Calculated properties

Si–O bond hydrolysis of Si(OH)2F-OH in water, 3 further explicit waters, in pure water, associative path | PBE0-D3(BJ)/SMD//B3LYP-D4 (remark: this method missed its lab check) | Gibbs free energy of the fourth transition state (Si-O bond cleavage) relative to the separated reactants at 25 °C: 38.3 kJ mol⁻¹ | Gibbs energy ΔG of the post-reactive complex relative to the reactants at infinite separation (25 °C): 0.3 kJ mol⁻¹
the aqueous cleavage of the Zr-O bond of Zr(OH)2F-OZr(OH)3 (a cluster model of ZrO2) by H2O2 (keeping its O-O bond), 3 further explicit waters, etchant at 1 mol/L, a path on which the metal first binds the new group | ωB97M-V/SMD//B3LYP-D4 (remark: this method missed its lab check; includes the metal's uptake of water; the metal may hold too few waters; forms with a further bridge, which can be much lower, were left out) | G(TS4) − G(separated reactants) at 25 °C (TS4 involving 2 H transfers): -57.9 kJ mol⁻¹ | Gibbs energy of the fourth intermediate relative to the separated reactants, with the bond whole and a new group other than water on the metal, 25 °C: -115.3 kJ mol⁻¹ | G_rel of the 5th TS (Zr-O bond scission, T = 25 °C, referenced to separated reactants): -58.1 kJ mol⁻¹ | Gibbs energy ΔG of the post-reactive complex relative to the reactants at infinite separation (25 °C): -80.1 kJ mol⁻¹
the aqueous cleavage of the Si-O bond of SiF-O at a corner of the prism Si6O9, on the edge between its two triangles, whose other corners bear H (a cluster model of SiO2) by HF2⁻, 3 further explicit waters, etchant at 1 mol/L, associative path | ωB97M-V/SMD//B3LYP-D4 (remark: this method missed its lab check) | Gibbs free energy of the fourth transition state (Si-O bond cleavage) relative to the separated reactants at 25 °C: 1.4 kJ mol⁻¹ | Gibbs energy ΔG of the post-reactive complex relative to the reactants at infinite separation (25 °C): -26.6 kJ mol⁻¹
the aqueous cleavage of the Si-O bond of SiF3-OAl(OH)2(H2O) (a cluster model of a silicate of Al) by F⁻, 3 further explicit waters, etchant at 1 mol/L, associative path | ωB97M-V/SMD//B3LYP-D4 (remark: this method missed its lab check; in ωB97M-V/SMD it lies below a neighboring minimum, so is no barrier from that side; includes the metal's uptake of water; the metal may hold too few waters; forms with a further bridge, which can be much lower, were left out) | ΔG(TS4) vs. separated reactants (H transfer, 25 °C): -26.5 kJ mol⁻¹
attack of H3PO4(aq) that breaks the Si–N bond of Si(NH2)2(OH)-NHSiH3 (a cluster representing silicon nitride), 1 further explicit water, etchant at 1 mol/L, associative path | LC-ωPBE-D3(BJ)/SMD//B3LYP-D4 (remark: this method missed its lab check; no saddle was found, so a constrained structure stands in for it) | Gibbs free energy of the fourth transition state (Si-N bond cleavage) relative to the separated reactants at 25 °C: -42.2 kJ mol⁻¹
the aqueous cleavage of the Si-O bond of SiF3-OSiH3 (a cluster model of SiO2) by water (helped by acetic acid), 3 further explicit waters, etchant at 1 mol/L, associative path | ωB97M-V/SMD//B3LYP-D4 (remark: this method missed its lab check) | Gibbs free energy of the fourth transition state (Si-O bond cleavage) relative to the separated reactants at 25 °C: 28.2 kJ mol⁻¹ | Gibbs energy ΔG of the post-reactive complex relative to the reactants at infinite separation (25 °C): 19.1 kJ mol⁻¹
HF attack on a Ge(OH)3-OGe(OH)3 cluster representing GeO2 with Ge–O bond rupture in aqueous medium, 1 further explicit water, etchant at 1 mol/L, associative path | ωB97M-V/SMD//B3LYP-D4 (remark: this method missed its lab check) | Gibbs free energy of the fourth transition state (Ge-O bond cleavage) relative to the separated reactants at 25 °C: 15.5 kJ mol⁻¹ | Gibbs energy ΔG of the post-reactive complex relative to the reactants at infinite separation (25 °C): 7.5 kJ mol⁻¹
the aqueous cleavage of the Si-Si bond of SiHF2-SiH3 (a cluster model of silicon) by HF2⁻ with NH4⁺, 3 further explicit waters, etchant at 1 mol/L, its parts already together, associative path | PBE0-D3(BJ)/SMD//B3LYP-D4 (remark: this method missed its lab check; in ωB97M-V/SMD it lies below a neighboring minimum, so is no barrier from that side) | G(TS4) − G(separated reactants) at 25 °C (TS4 involving 2 H transfers): 31.1 kJ mol⁻¹
the aqueous cleavage of the Si-O bond of Si(CH3)(OH)2-OSi(OH)3 (a cluster model of a low-k organosilicate) by HF2⁻ with NH4⁺, 3 further explicit waters, etchant at 1 mol/L, its parts already together, associative path | PBE0-D3(BJ)/SMD//B3LYP-D4 (remark: this method missed its lab check; in ωB97M-V/SMD it lies below a neighboring minimum, so is no barrier from that side) | Gibbs free energy of the fourth transition state (Si-O bond cleavage) relative to the separated reactants at 25 °C: 49.4 kJ mol⁻¹
oxidation of the Si–Si bond in the silicon cluster model SiF3-SiH2SiH3 by HO2⁻ in aqueous solution, 3 further explicit waters, etchant at 1 mol/L, multistep oxidation | r2SCAN-D4/SMD//B3LYP-D4 (remark: this method missed its lab check) | Gibbs energy of the fourth transition state relative to the separated reactants (2 Si-O bonds form, Si-Si breaks, O-O breaks and H transfer, 25 °C): -61.0 kJ/mol | Gibbs energy ΔG of the post-reactive complex relative to the reactants at infinite separation (25 °C): -584.3 kJ mol⁻¹
aq. H2O2 oxidation of In(OH)2(H2O)-AsH2 (In-As bond, InAs cluster model), no further explicit waters, etchant at 1 mol/L, multistep oxidation | LC-ωPBE-D3(BJ)/SMD//B3LYP-D4 (remark: this method missed its lab check; includes the metal's uptake of water; the metal may hold too few waters) | Gibbs free energy of the fourth transition state (In-As bond cleavage) relative to the separated reactants at 25 °C: -239.9 kJ mol⁻¹ | Gibbs energy ΔG of the post-reactive complex relative to the reactants at infinite separation (25 °C): -261.2 kJ mol⁻¹
aqueous-phase Si–N bond cleavage by H2O in the silicon nitride model cluster SiF3-NHSi(OH)3, 3 further explicit waters, in pure water, associative path | ωB97M-V/C-PCM//B3LYP-D4 (remark: this method missed its lab check; no saddle was found, so a constrained structure stands in for it) | Gibbs free energy of the fourth transition state (Si-N bond cleavage) relative to the separated reactants at 25 °C: -11.9 kJ mol⁻¹
aqueous SiF3-C(SiH3)3 + HF2⁻ reaction (Si-C bond broken, SiC or SiCO cluster model), 3 further explicit waters, etchant at 1 mol/L, associative path | ωB97M-V/SMD//B3LYP-D4 (remark: this method missed its lab check; in ωB97M-V/SMD it lies below a neighboring minimum, so is no barrier from that side) | G(TS4) − G(separated reactants) at 25 °C (TS4 involving 2 H transfers): 69.7 kJ mol⁻¹
aqueous-phase scission of the silicon–oxygen bond in Si(OSiH3)F2-OSiH3 (a molecular model for SiO2) by the HF2⁻ ion, 6 further explicit waters, etchant at 1 mol/L, associative path | PBE0-D3(BJ)/SMD//B3LYP-D4 (remark: this method missed its lab check) | Gibbs free energy of the fourth transition state (Si-O bond cleavage) relative to the separated reactants at 25 °C: 22.5 kJ mol⁻¹ | Gibbs energy ΔG of the post-reactive complex relative to the reactants at infinite separation (25 °C): 3.7 kJ mol⁻¹
H3O⁺-promoted hydrolysis of the Ge–O bond of the SiGe oxide model cluster GeF3-OSiH3 in water, 3 further explicit waters, etchant at 1 mol/L, associative path | LC-ωPBE-D3(BJ)/SMD//B3LYP-D4 (remark: this method missed its lab check; in ωB97M-V/SMD it lies below a neighboring minimum, so is no barrier from that side) | ΔG(TS4) vs. separated reactants (H transfer, 25 °C): 1.4 kJ mol⁻¹
aqueous cleavage of the Si-O bond of Si(OH)2-O in the ring Si(OH)2O(SiH2O)3 (a cluster model of SiO2) by HF, 3 further explicit waters, etchant at 1 mol/L, associative path | ωB97M-V/SMD//B3LYP-D4 (remark: this method missed its lab check) | Gibbs free energy of the fourth transition state (Si-O bond cleavage) relative to the separated reactants at 25 °C: 43.8 kJ mol⁻¹
aqueous-phase H2O + SiF3-SiF3 step cleaving the Si-Si bond (cluster representation of silicon), 3 further explicit waters, in pure water, associative path | PBE0-D3(BJ)/SMD//B3LYP-D4 (remark: this method missed its lab check; in ωB97M-V/SMD it lies below a neighboring minimum, so is no barrier from that side) | ΔG(TS4) vs. separated reactants (H transfer, 25 °C): 2.7 kJ mol⁻¹
cleavage of the Si–O bond by aqueous F⁻ in the SiF3-OSiH3 cluster model of SiO2, 1 further explicit water, etchant at 1 mol/L, associative path | ωB97M-V/SMD//B3LYP-D4 (remark: this method missed its lab check; with so few waters the separated reactants lie too high, so the etchant seems too reactive) | Gibbs free energy of the fourth transition state (Si-O bond cleavage) relative to the separated reactants at 25 °C: -36.9 kJ mol⁻¹ | Gibbs energy ΔG of the post-reactive complex relative to the reactants at infinite separation (25 °C): -65.7 kJ mol⁻¹
the aqueous oxidation of the Ge-Sn bond of GeF3-SnH3 (a cluster model of GeSn) by H2O2, 3 further explicit waters, etchant at 1 mol/L, multistep oxidation | LC-ωPBE-D3(BJ)/SMD//B3LYP-D4 (remark: this method missed its lab check) | Gibbs energy of the fourth transition state relative to the separated reactants (Ge-O forms and O-O breaks, 25 °C): 127.1 kJ/mol